Simulation summary

## amorphous Al2O3 surface at a coverage of 7.2 OH per nm², surface Al atom (bonded to 5 O, and to O of the adsorbate; 1.9 Å below the adsorbate-free surface's top heavy atom) beside intact adsorbed EtCOOH, adsorbate coverage of 0.90 per nm²
r2SCAN ΔSCF on r2SCAN+rVV10 geometries results
remark: one small patch, and a learned potential made the glass; the surface is metastable, as it has a lower form; its calibration, in a metal, may not carry over
Al 2p3/2 core-level binding energy (CLBE, from the surface's pre-adsorption vacuum level, aligned to one measured peak): 79.88 eV